DFT results

r²SCAN+rVV10 predicts that monoclinic gallium monotelluride has a shear modulus of 15 GPa and a Young's modulus of 37 GPa.